{"compound": "CsKH2Br4", "space_group": "I422", "method": "DFT-r2SCAN", "formation enthalpy [eV/atom]": -1.2}